{"compound": "hafnium nitride (Hf4N3)", "space_group": "No. 166", "system": "spin-orbit: if heavy", "method": "Ziman's formula (on r2SCAN's electron-phonon coupling, with PBEsol's spin-orbit correction)", "temperature coefficient of the phonon-limited resistivity at 300 K (r2SCAN, with any spin-orbit correction) [% per K]": 0.420}
{"compound": "Sc8RuAg2", "space_group": "C2/m", "method": "r²SCAN", "heat of formation [eV atom⁻¹]": -0.2}